Computed values

Q: What does transition-state theory on rev-vdW-DF2 with r²SCAN+rVV10's prefactor give for a single Al adatom on monolayer MoS2 under 1.5% of biaxial tension (remark: the same calculation in r2SCAN+rVV10 missed its lab check on barriers)?
A: The rate per path of hopping in the easiest direction (25 °C) is 4.7e+08 s⁻¹, the rate per path of hopping in the easiest direction (100 °C) is 2.9e+09 s⁻¹, the rate per path of hopping in the easiest direction (250 °C) is 2.4e+10 s⁻¹ and the rate per path of hopping in the easiest direction (400 °C) is 7.7e+10 s⁻¹.

Q: What does transition-state theory on r²SCAN+rVV10 give for an individual Mo atom on the (0001) surface of Mg (remark: this method missed its lab check on barriers; only a scale, as the barrier is under 3 kT)?
A: The rate per path of hopping in the easiest direction (25 °C) is 5.1e+11 s⁻¹, the rate per path of hopping in the easiest direction (100 °C) is 6e+11 s⁻¹, the rate per path of hopping in the easiest direction (250 °C) is 7.1e+11 s⁻¹ and the rate per path of hopping in the easiest direction (400 °C) is 7.8e+11 s⁻¹.

Q: What does transition-state theory on r²SCAN+rVV10 give for an adsorbed Cu monomer on Ru(0001) stretched biaxially by 3% (remark: not checked against measurements)?
A: The rate per path of hopping in the easiest direction (25 °C) is 4.5e+09 s⁻¹, the rate per path of hopping in the easiest direction (100 °C) is 1.6e+10 s⁻¹ and the rate per path of hopping in the easiest direction (250 °C) is 6.7e+10 s⁻¹.

Q: What does transition-state theory on r²SCAN+rVV10 give for the Cu monomer on Mo(110) with a quarter of the first-layer atoms replaced by Si (remark: not checked against measurements; the added element's arrangement is assumed)?
A: The rate per path of hopping in the easiest direction (25 °C) is 420000 s⁻¹, the rate per path of hopping in the easiest direction (100 °C) is 9.9e+06 s⁻¹, the rate per path of hopping in the easiest direction (250 °C) is 3.6e+08 s⁻¹ and the rate per path of hopping in the easiest direction (400 °C) is 2.7e+09 s⁻¹.

Q: What does transition-state theory on rev-vdW-DF2 with r²SCAN+rVV10's prefactor give for a single Co adatom on monolayer h-BN (remark: the same calculation in r2SCAN+rVV10 missed its lab check on barriers; only a scale, as the barrier is under 3 kT)?
A: The rate per path of hopping in the easiest direction (250 °C) is 2.9e+11 s⁻¹ and the rate per path of hopping in the easiest direction (400 °C) is 5.2e+11 s⁻¹.

Q: What does transition-state theory on RPBE with r²SCAN+rVV10's prefactor give for an individual Cl atom on the (110) surface of W (remark: the same calculation in r2SCAN+rVV10 missed its lab check on barriers; only a scale, as the barrier is under 3 kT)?
A: The rate per path of hopping in the easiest direction (250 °C) is 2.5e+11 s⁻¹ and the rate per path of hopping in the easiest direction (400 °C) is 4.7e+11 s⁻¹.

Q: What does transition-state theory on PBEsol give for the Mo monomer on Cu(100) with a quarter of the first-layer atoms replaced by Zr (remark: not checked against measurements; the adatom is metastable, as it's lower once it enters or rearranges the surface; functionals disagree on its spin; the added element's arrangement is assumed; the prefactor is assumed, and may be tenfold off)?
A: The rate per path of hopping in the easiest direction (25 °C) is 6.7e+07 s⁻¹, the rate per path of hopping in the easiest direction (100 °C) is 8.3e+08 s⁻¹, the rate per path of hopping in the easiest direction (250 °C) is 1.6e+10 s⁻¹ and the rate per path of hopping in the easiest direction (400 °C) is 8.8e+10 s⁻¹.

Task: estimate the transition-state theory on RPBE with r²SCAN+rVV10's prefactor result for a single Mo adatom on Al(110) (remark: the same calculation in r2SCAN+rVV10 missed its lab check on barriers; the adatom is metastable, as it's lower once it enters or rearranges the surface; the prefactor is assumed, and may be tenfold off).
Answer: rate per path of hopping in the easiest direction (25 °C) 3.4e+07 s⁻¹, rate per path of hopping in the easiest direction (100 °C) 3.6e+08 s⁻¹, rate per path of hopping in the easiest direction (250 °C) 5.5e+09 s⁻¹ and rate per path of hopping in the easiest direction (400 °C) 2.5e+10 s⁻¹

Q: What does transition-state theory on PBEsol give for isolated Ru(ads) on biaxially strained Rh(111) (ε = −1.5%, compressive) (remark: not checked against measurements)?
A: The rate per path of hopping in the easiest direction (25 °C) is 2e+09 s⁻¹, the rate per path of hopping in the easiest direction (100 °C) is 8.3e+09 s⁻¹, the rate per path of hopping in the easiest direction (250 °C) is 4.2e+10 s⁻¹ and the rate per path of hopping in the easiest direction (400 °C) is 1e+11 s⁻¹.

Task: estimate the transition-state theory on r²SCAN+rVV10 result for a single Si adatom on bare GaN(10-10) (remark: this method missed its lab check on barriers; the adatom is metastable, as it's lower once it enters or rearranges the surface; the prefactor is assumed, and may be tenfold off).
Answer: rate per path of hopping in the easiest direction (25 °C) 51000 s⁻¹, rate per path of hopping in the easiest direction (100 °C) 1.9e+06 s⁻¹, rate per path of hopping in the easiest direction (250 °C) 1.1e+08 s⁻¹ and rate per path of hopping in the easiest direction (400 °C) 1.1e+09 s⁻¹

Q: What does transition-state theory on r²SCAN+rVV10 with RPBE's prefactor give for an individual Cu atom on the (10-10) surface of Co (remark: this method missed its lab check on barriers; only a scale, as the barrier is under 3 kT)?
A: The rate per path of hopping in the easiest direction (25 °C) is 4e+11 s⁻¹, the rate per path of hopping in the easiest direction (100 °C) is 6.2e+11 s⁻¹, the rate per path of hopping in the easiest direction (250 °C) is 1e+12 s⁻¹ and the rate per path of hopping in the easiest direction (400 °C) is 1.3e+12 s⁻¹.

Task: estimate the transition-state theory on PBEsol with r²SCAN+rVV10's prefactor result for an isolated Mo atom on a single WSe₂ layer (remark: the same calculation in r2SCAN+rVV10 missed its lab check on barriers).
Answer: rate per path of hopping in the easiest direction (25 °C) 7.7e+08 s⁻¹, rate per path of hopping in the easiest direction (100 °C) 3.5e+09 s⁻¹, rate per path of hopping in the easiest direction (250 °C) 2e+10 s⁻¹ and rate per path of hopping in the easiest direction (400 °C) 5.1e+10 s⁻¹

Q: What does transition-state theory on PBEsol with r²SCAN+rVV10's prefactor give for an individual N atom on the (111) surface of Ir (remark: the same calculation in r2SCAN+rVV10 missed its lab check on barriers)?
A: The rate per path of hopping in the easiest direction (25 °C) is 3.1 s⁻¹, the rate per path of hopping in the easiest direction (100 °C) is 1000 s⁻¹, the rate per path of hopping in the easiest direction (250 °C) is 770000 s⁻¹ and the rate per path of hopping in the easiest direction (400 °C) is 3e+07 s⁻¹.

Q: What does transition-state theory on rev-vdW-DF2 with r²SCAN+rVV10's prefactor give for Mg/MgO(100) (single adatom, bare surface) (remark: the same calculation in r2SCAN+rVV10 missed its lab check on barriers; only a scale, as the barrier is under 3 kT)?
A: The rate per path of hopping in the easiest direction (400 °C) is 1.5e+12 s⁻¹.

Task: estimate the transition-state theory on rev-vdW-DF2 with r²SCAN+rVV10's prefactor result for C/AlN(10-10) (single adatom, bare surface) (remark: the same calculation in r2SCAN+rVV10 missed its lab check on barriers; the program warned about an electronic state).
Answer: rate per path of hopping in the easiest direction (25 °C) 1.5e-21 s⁻¹, rate per path of hopping in the easiest direction (100 °C) 9.5e-15 s⁻¹, rate per path of hopping in the easiest direction (250 °C) 5.7e-07 s⁻¹ and rate per path of hopping in the easiest direction (400 °C) 0.012 s⁻¹

Q: What does transition-state theory on PBEsol give for isolated Ti_ad on pseudomorphic Ti_2ML/Ta(110) (remark: not checked against measurements; the added element's arrangement is assumed; only a scale, as the barrier is under 3 kT)?
A: The rate per path of hopping in the easiest direction (250 °C) is 6.9e+10 s⁻¹ and the rate per path of hopping in the easiest direction (400 °C) is 1.3e+11 s⁻¹.